r²SCAN+rVV10 gives a GaSb(110) (F4̄3m)/ZnTe(110) (F4̄3m) stack a valence offset (film less substrate) of 0.66 eV. When the interface of GaSb with ZnTe is measured, the valence band offset is 0.34 eV (GaSb's edge is the higher, (110) face, crystalline ZnTe on GaSb(110), photoemission). r²SCAN+rVV10 gives a Ru(101̄0) contact to monolayer Bi₂Se₃ (remark: the sheet didn't stay whole) a unrelaxed work of separation of 4.235 J/m², a spacing of 1.667 Å, a work function of the contact of 4.876 eV and a change of vacuum level on adding the sheet of 0.271 eV. r²SCAN+rVV10 gives Pnma YScO3(100) on Pm-3m LaAlO3(110) a work of separation of 3.23 J/m², a shortest distance across of 1.93 Å and an interface dipole of -0.48 eV. r²SCAN+rVV10 predicts that Pm-3m ThTe(110) on C2/m Zn2V2O7(021) has a shortest distance across of 2.12 Å and an interface dipole of -2.91 eV.